DFT results

step MoO(OH)Cl2* → MoOCl2* + OH* on the tetragonal polymorph of MoSi2, (110) facet, Mo/Si-terminated / rev-vdW-DF2 (remark: this method missed its lab check) / activation barrier from the adsorbed reactant: 0.70 eV
N2H4* → 2 NH2* on (CH3)3CN-precovered Mo(110) (2.9 (CH3)3CN/nm²), A = 1.75 nm² / optB88-vdW//rev-vdW-DF2 (remark: the same calculation in rev-vdW-DF2 missed its lab check on clean surfaces' barriers) / activation barrier from the adsorbed reactant: 0.30 eV / reverse activation barrier from the separately adsorbed products: 3.22 eV
scission of Al(C2H5)3F* into Al(C2H5)2F* and C2H5* on Al-terminated ZrAl3 (110) in the D0₂₃ (ZrAl3-type) structure / RPBE//rev-vdW-DF2 / activation barrier from the adsorbed reactant: 0.44 eV
CO2* decomposition into CO* and O* on rhodium (211) precovered with 9.4 CO nm⁻², A = 1.07 nm² / optB88-vdW//rev-vdW-DF2 (remark: the same calculation in rev-vdW-DF2 missed its lab check on clean surfaces' barriers) / activation barrier from the adsorbed reactant: 1.40 eV / reverse activation barrier from the separately adsorbed products: 0.90 eV / energy of the transition state relative to the gas-phase reactant: 1.17 eV
reaction Ir(Me-amd)(CO)2* → Ir(CO)2* + Me-amd* on Ir(111) precovered with 11.2 Al per nm², 1.61 nm² cell, Me-amd: N,N'-dimethylacetamidinate / RPBE//rev-vdW-DF2 (remark: the surface itself rearranges; an adsorbed state may be short-lived; the search may have missed a lower arrangement of the layer) / activation barrier from the adsorbed reactant: 0.05 eV
N2H4* → 2 NH2* on PF3-precovered Ru(0001) (2.9 PF3/nm²), A = 1.02 nm² / RPBE//rev-vdW-DF2 / activation barrier from the adsorbed reactant: 0.46 eV / reverse activation barrier from the separately adsorbed products: 1.91 eV / energy of the transition state less that on the clean surface, both relative to the gas: -0.05 eV
Ni(C2H4)Cl(a) → NiCl(a) + C2H4(a) at the Al-terminated Ni2Al3(10-11) surface / r2SCAN+rVV10//rev-vdW-DF2 (remark: the same calculation in rev-vdW-DF2 missed its lab check; a bond is so stretched that an adsorbate may be little more than its pieces; the barrier may be too low, as DFT didn't follow the whole path) / activation barrier from the adsorbed reactant: 0.81 eV
RhCl(CO)2* → Rh(CO)2* + Cl* elementary reaction on Si-terminated MnP-type RhSi ((011) facet, axes b < a < c) with an I precoverage of 7.6 per nm², A = 1.58 nm² / optB88-vdW//rev-vdW-DF2 (remark: the same calculation in rev-vdW-DF2 missed its lab check on clean surfaces' barriers; the saddle is mainly another motion than the bond's breaking) / activation barrier from the adsorbed reactant: 1.17 eV
step HF* → F* + H* on the Al-terminated Al3Ta(110) surface with a F precoverage of 17.2 nm⁻², A = 1.4 nm² / r2SCAN+rVV10//rev-vdW-DF2 (remark: the same calculation in rev-vdW-DF2 missed its lab check on clean surfaces' barriers; the surface itself rearranges; the layer rearranges into a lower form than its reference; the layer has a lower arrangement that the search missed; counts from the reactant's rearranged layer; the top may be too high, as its layer is in a higher form than the reactant's; may include a further rebuilding of the surface; the layer is metastable) / activation barrier from the adsorbed reactant: 1.34 eV / reverse activation barrier from the separately adsorbed products: 2.51 eV
loss of CO from adsorbed Co(CO)3(NO), giving Co(CO)2(NO)* and CO*, on Si-terminated CoSi2(111) already carrying 2.7 N(CH3)2 per nm², A = 1.12 nm² / RPBE//rev-vdW-DF2 (remark: DFT didn't follow the whole path; the reactant is unbound in this method, so this means little) / activation barrier from the adsorbed reactant: 1.45 eV
reaction Hf(CH3)2Cp2* → Hf(cyclo[CCHCHCHCH])(CH3)2(Cp)* + H* on Si-terminated HfSi(210) (axes b < c < a) / RPBE//rev-vdW-DF2 / activation barrier from the adsorbed reactant: 1.23 eV / energy of the transition state relative to the gas-phase reactant: 1.27 eV
surface decomposition of MoOCl3* to MoCl3* + O* on the Si termination of Mo5Si3(110) / RPBE//rev-vdW-DF2 (remark: a bond is so stretched that an adsorbate may be little more than its pieces; the barrier may be far too high, as the path may not begin at the reactant's lowest pose) / activation barrier from the adsorbed reactant: 0.71 eV
splitting of surface-bound NO into adsorbed nitrogen and oxygen atoms on Si/Ti-terminated Ti5Si3(0001) / RPBE//rev-vdW-DF2 (remark: the program warned about an electronic state) / activation barrier from the adsorbed reactant: 0.07 eV
decomposition of chemisorbed or physisorbed NH2 to surface-bound NH and H on Al/Ru-terminated RuAl(110) / r2SCAN+rVV10//rev-vdW-DF2 (remark: the same calculation in rev-vdW-DF2 missed its lab check; the slab's lower magnetic state isn't used) / activation barrier from the adsorbed reactant: 0.74 eV
reaction Hf(cyclo[CCHCHCHCH])Cp(NH)* → Hf(cyclo[CCHCHCHCH])(NH)* + (Cp)* on Hf/N-terminated HfN(100) / rev-vdW-DF2 (remark: this method missed its lab check) / activation barrier from the adsorbed reactant: 0.91 eV
decomposition of MoO2Cl2* to MoO2Cl* + Cl* over silicon-terminated Mo3Si(110) with preadsorbed hydrogen (14.8 atoms/nm²), A = 1.35 nm² / r2SCAN+rVV10//rev-vdW-DF2 (remark: the same calculation in rev-vdW-DF2 missed its lab check on clean surfaces' barriers; the layer rearranges into a higher form than its reference, and a lower one may exist; an adsorbed state may be short-lived) / activation barrier from the adsorbed reactant: 0.52 eV
reaction Ni(tmeda)Cl2* → Ni(CH3N(CH3)CH2CHN(CH3)CH3)Cl2* + H* on Ni/Si-terminated NiSi(010) (axes b < a < c), tmeda: tetramethylethylenediamine / rev-vdW-DF2 (remark: this method missed its lab check; the surface itself rearranges; the path may rise further; a lower path, on which other bonds change too, may exist; it probably has a faster way to split; only an estimate, as no saddle converged; further bonds break past the saddle) / activation barrier from the adsorbed reactant: 1.40 eV / energy of the transition state relative to the gas-phase reactant: -1.57 eV
dissociation of adsorbed Al(CH3)2Cl into adsorbed Al(CH3)2 and Cl on Al/Sc-terminated Al3Sc(111) with 7.7 preadsorbed Br atoms per nm², A = 1.16 nm² / RPBE//rev-vdW-DF2 (remark: the saddle has no imaginary mode on a rigid slab; the saddle is mainly another motion than the bond's breaking; the reactant is unbound in this method, so this means little) / activation barrier from the adsorbed reactant: 1.64 eV
reaction AlI3* → AlI2* + I* on Al/Ni-terminated NiAl(110) precovered with 3.7 (Cp) per nm², A = 1.64 nm² / rev-vdW-DF2 (remark: this method missed its lab check on clean surfaces' barriers; an adsorbed state may be short-lived; it may split as it lands; the barrier may be too high, as the path starts above the reactants' lowest state; the saddle has no imaginary mode on a rigid slab) / activation barrier from the adsorbed reactant: 1.57 eV
bond scission of adsorbed CCHCHCHCHC that gives CCHCHCHCC* and H* on platinum (111) / optB88-vdW//rev-vdW-DF2 (remark: the same calculation in rev-vdW-DF2 missed its lab check) / activation barrier from the adsorbed reactant: 1.36 eV
fragmentation of adsorbed SiH2I2 into adsorbed SiHI2 and one hydrogen adatom on the Si-terminated (111) face of C54 TiSi2 precovered with bromine at an areal density of 8.8 atoms/nm², A = 1.36 nm² / RPBE//rev-vdW-DF2 (remark: the surface itself rearranges; the layer rearranges into a lower form than its reference; the layer has a lower arrangement that the search missed; the barrier may be too high, as the path starts above the reactants' lowest state; counts from the reactant's rearranged layer; the top may be too high, as its layer is in a higher form than the reactant's; the search may have missed a lower arrangement of the layer; may include a further rebuilding of the surface; the layer is metastable; the reactant is unbound in this method, so this means little) / activation barrier from the adsorbed reactant: 2.79 eV
bond scission of adsorbed CH3N(C)CHCH(O)N(CH3)CH3 that gives CH3N(C)CHCH(O)N(CH2)CH3* and H* on cobalt (0001) / r2SCAN+rVV10//rev-vdW-DF2 (remark: the same calculation in rev-vdW-DF2 missed its lab check; its magnetic state may differ from rev-vdW-DF2's) / activation barrier from the adsorbed reactant: 1.13 eV
reaction Al(N(CH3)2)2I* → Al(N(CH3)2)2* + I* on Al/Cu-terminated θ-CuAl2(101) / RPBE//rev-vdW-DF2 / activation barrier from the adsorbed reactant: 0.45 eV / energy of the transition state relative to the gas-phase reactant: -0.44 eV
SiBr3N(CH3)2* → SiBr2N(CH3)2* + Br* elementary reaction on Si-terminated ZrSi2 ((021) facet, axes c < a < b) / RPBE//rev-vdW-DF2 (remark: the reactant is unbound in this method, so this means little) / activation barrier from the adsorbed reactant: 0.55 eV